Computed values

Within r2SCAN, CaMgTe2 [R-3m] is found to have a crystal density of 4.53 g/cc, an E_compound − E_competing phases of 52 meV atom⁻¹ and a cohesive energy of the solid of 3.52 eV atom⁻¹. Within r2SCAN+rVV10, Tl2BaCa6Sn2As2Se7 [P-3m1] is found to have a crystal density of 5.11 g/cc, an E_compound − E_competing phases of 58 meV atom⁻¹ and a cohesive energy of the solid of 4.22 eV atom⁻¹. Within r2SCANh, KMg7Zn15GaN16 [P3m1] is found to have a crystal density of 5.43 g/cc and an E_compound − E_competing phases of 88 meV atom⁻¹. Within r2SCAN, La2AcAl2N3 [I4/mmm] is found to have a crystal density of 6.57 g/cc, an E_compound − E_competing phases of 146 meV atom⁻¹, a cohesive energy of the solid of 5.25 eV atom⁻¹ and a N(EF) of 0.30 per eV per atom. MnCo3Si4 [R3] was studied in r2SCAN, where its crystal density equals 6.61 g/cc, its E_compound − E_competing phases equals 32 meV atom⁻¹, its cohesive energy of the solid equals 4.93 eV atom⁻¹ and its N(EF) equals 0.07 per eV per atom. Sn4SbTe2 [R-3m] was studied in r2SCAN, where its crystal density equals 6.09 g/cc, its E_compound − E_competing phases equals 28 meV atom⁻¹, its cohesive energy of the solid equals 3.00 eV atom⁻¹ and its N(EF) equals 0.27 per eV per atom. Within r2SCAN, Ni2CuAl5 [R-3m] is found to have a crystal density of 4.56 g/cc, an E_compound − E_competing phases of 22 meV atom⁻¹, a cohesive energy of the solid of 4.36 eV atom⁻¹ and a N(EF) of 0.26 per eV per atom. Within SCAN, post-titanite CaGe2O5 is found to have a crystal density of 5.06 g/cc. In experiments on CaGe2O5 (phase not stated), the density is 4.86 g/cm³. VTcSi4 [P21/m] was studied in r2SCAN, where its crystal density equals 5.43 g/cc, its E_compound − E_competing phases equals 28 meV atom⁻¹, its cohesive energy of the solid equals 5.41 eV atom⁻¹ and its N(EF) equals 0.17 per eV per atom. Ag2PdCl4 [P4/ncc] was studied in r2SCAN, where its crystal density equals 4.68 g/cc, its E_compound − E_competing phases equals 10 meV atom⁻¹ and its cohesive energy of the solid equals 2.79 eV atom⁻¹. Within r2SCAN, C14 FeBe2 [P63/mmc] is found to have a crystal density of 4.74 g/cc, an E_compound − E_competing phases of -89 meV atom⁻¹, a cohesive energy of the solid of 4.32 eV atom⁻¹ and a N(EF) of 0.27 per eV per atom. Experimentally, it has a density of 4.632 g/cm³ (X-ray density). AlO2H [P63/mmc] was studied in r2SCAN, where its crystal density equals 3.27 g/cc and its cohesive energy of the solid equals 5.37 eV atom⁻¹. Experiment gives AlO2H (diaspore, Pnma) a density of 3.378 g/cm³ (X-ray). Within r2SCAN, AuGe2 [Pa-3] is found to have a crystal density of 9.55 g/cc, an E_compound − E_competing phases of 122 meV atom⁻¹, a cohesive energy of the solid of 3.60 eV atom⁻¹ and a N(EF) of 0.59 per eV per atom. Within r2SCAN, CrFe2Pt4 [C2/m] is found to have a crystal density of 15.66 g/cc, an E_compound − E_competing phases of 15 meV atom⁻¹, a cohesive energy of the solid of 5.43 eV atom⁻¹ and a N(EF) of 0.60 per eV per atom. PdGaGeIrTe2 [P21/c] was studied in r2SCAN+rVV10, where its crystal density equals 9.44 g/cc, its E_compound − E_competing phases equals 38 meV atom⁻¹ and its cohesive energy of the solid equals 4.44 eV atom⁻¹. CsKC14Bi6 [P6] was studied in r2SCAN+rVV10, where its crystal density equals 5.57 g/cc, its cohesive energy of the solid equals 5.72 eV atom⁻¹ and its N(EF) equals 0.368 per eV per atom. Ba2CaO3 [P-3m1] was studied in r2SCAN, where its crystal density equals 5.39 g/cc, its E_compound − E_competing phases equals 89 meV atom⁻¹ and its cohesive energy of the solid equals 5.27 eV atom⁻¹. Th26N27 [Fm-3m] was studied in r2SCAN, where its crystal density equals 11.44 g/cc, its cohesive energy of the solid equals 7.05 eV atom⁻¹ and its N(EF) equals 0.465 per eV per atom. Cs2RbTeF [Imma] was studied in r2SCAN, where its crystal density equals 4.36 g/cc, its E_compound − E_competing phases equals 7 meV atom⁻¹ and its cohesive energy of the solid equals 2.96 eV atom⁻¹. Cd2V2O7 [Fd-3m] was studied in r2SCAN+U, where its crystal density equals 5.96 g/cc and its E_compound − E_competing phases equals 103 meV atom⁻¹. InAsO4 [P21/c] was studied in r2SCAN+rVV10, where its crystal density equals 5.70 g/cc, its E_compound − E_competing phases equals 51 meV atom⁻¹ and its cohesive energy of the solid equals 4.47 eV atom⁻¹. Within r2SCAN, V4Au2C3 [C2/m] is found to have a crystal density of 10.09 g/cc, an E_compound − E_competing phases of 4 meV atom⁻¹, a cohesive energy of the solid of 5.88 eV atom⁻¹ and a N(EF) of 0.50 per eV per atom. Ti2TaIn2C2 [R-3m] was studied in PBEsol, where its crystal density equals 8.47 g/cc, its E_compound − E_competing phases equals -4 meV atom⁻¹ and its N(EF) equals 0.36 per eV per atom. Within r2SCAN, Hf8Cd2Al2N5 [P-3m1] is found to have a crystal density of 11.41 g/cc, an E_compound − E_competing phases of 48 meV atom⁻¹, a cohesive energy of the solid of 6.17 eV atom⁻¹ and a N(EF) of 0.41 per eV per atom.